First-principles data

At the PET-MAD-S 1.6 (machine-learned potential) level, CaSn₃Te₄ in Pm3̄m, #221 shows a shear modulus (Hill average) of 22.15 GPa, a Young's modulus (Hill average) of 56.11 GPa, a highest zone-centre vibration of the computed cell of 159.4 cm⁻¹, an energy of mixing from SnTe and CaTe in the Fm-3m structure of 6.405 meV/atom, a Poisson's ratio (Hill average) of 0.267 and a longitudinal speed of sound in a polycrystal of 3.465 km/s.
At the WC level, rock salt SrTe shows a shear modulus (Hill average) of 21.82 GPa, a Young's modulus (Hill average) of 54.51 GPa, an elastic constant C11 of 87.55 GPa, an elastic constant C12 of 10.54 GPa, an elastic constant C44 of 14.63 GPa and a Poisson's ratio (Hill average) of 0.249.